Na$_2$CaCu$_2$Si$_2$Se$_6$ (space group #5) | the study of doping limits (r2SCAN+rVV10, against HSE06's band edges) | p-type pinning level E$_{pin}$ − E$_{VBM}$: 0.80 eV | depth of the n-type pinning level below the bottom of the conduction band: 1.57 eV | lower of the n-type and p-type doping limits: 0.80 eV
Zr$_2$N$_2$Se (space group #194) | the study of doping limits (r2SCAN, against HSE06's band edges) | p-type pinning level E$_{pin}$ − E$_{VBM}$: -0.06 eV | depth of the n-type pinning level below the bottom of the conduction band: -1.42 eV
InGa3Sb4 (space group Pmn21) | the study of doping limits (r2SCAN+rVV10, against HSE06's band edges) | p-type pinning level E$_{pin}$ − E$_{VBM}$: -0.94 eV | depth of the n-type pinning level below the bottom of the conduction band: -0.26 eV
MgInPTe (space group #31) | the study of doping limits (r2SCAN+rVV10, against HSE06's band edges) | p-type pinning level E$_{pin}$ − E$_{VBM}$: 0.62 eV | depth of the n-type pinning level below the bottom of the conduction band: 0.04 eV | lower of the n-type and p-type doping limits: 0.04 eV
ordered AlSb$_{0.125}$P$_{0.875}$ (space group #156) | the study of doping limits (r2SCAN, against HSE06's band edges) | p-type pinning level E$_{pin}$ − E$_{VBM}$: -0.56 eV | depth of the n-type pinning level below the bottom of the conduction band: -0.58 eV | larger of the doping-limit offsets E$_C$ − E$_{lim}$(n) and E$_{lim}$(p) − E$_V$: -0.56 eV
Bi$_2$Se$_2$S (space group #166) | the study of doping limits (r2SCAN+rVV10, against HSE06's band edges) | p-type pinning level E$_{pin}$ − E$_{VBM}$: -0.10 eV | depth of the n-type pinning level below the bottom of the conduction band: -0.37 eV
Cs$_2$NdScTe$_4$ (space group #51) | the study of doping limits (r2SCAN, against HSE06's band edges) | p-type pinning level E$_{pin}$ − E$_{VBM}$: -0.37 eV | depth of the n-type pinning level below the bottom of the conduction band: -0.32 eV
Sn3O4 (space group Pbcn) | the study of doping limits (r2SCAN+rVV10, against HSE06's band edges) | p-type pinning level E$_{pin}$ − E$_{VBM}$: 0.21 eV | depth of the n-type pinning level below the bottom of the conduction band: -0.29 eV | lower of the n-type and p-type doping limits: -0.29 eV
Rb2ZnO2 (space group Ibam) | the study of doping limits (r2SCAN, against HSE06's band edges) | p-type pinning level E$_{pin}$ − E$_{VBM}$: 0.14 eV | depth of the n-type pinning level below the bottom of the conduction band: 0.74 eV
Ba2BiInSe5 (space group Pnma) | the study of doping limits (r2SCAN+rVV10, against HSE06's band edges) | p-type pinning level E$_{pin}$ − E$_{VBM}$: 0.09 eV | depth of the n-type pinning level below the bottom of the conduction band: 0.60 eV | larger of the doping-limit offsets E$_C$ − E$_{lim}$(n) and E$_{lim}$(p) − E$_V$: 0.60 eV
ordered CdTe$_{0.5}$S$_{0.5}$ (space group #156) | the study of doping limits (r2SCAN, against HSE06's band edges) | p-type pinning level E$_{pin}$ − E$_{VBM}$: -0.57 eV | depth of the n-type pinning level below the bottom of the conduction band: -0.88 eV
ordered KIn$_{0.5}$Ga$_{0.5}$Te$_2$ (space group #121) | the study of doping limits (r2SCAN+rVV10, against HSE06's band edges) | p-type pinning level E$_{pin}$ − E$_{VBM}$: -0.26 eV | depth of the n-type pinning level below the bottom of the conduction band: -0.30 eV